First-principles data

crystal	method	remark	thermochemical threshold at 0 K [eV]
the gas-phase dissociative ionization e⁻ + HfCl2(OEt) → HfCl(OEt) + Cl⁺ + 2 e⁻	B2GP-PLYP-D3(BJ)//ωB97X-D3(BJ)	not checked against measurements; the spin-orbit correction may lower a closed shell slightly too much	17.99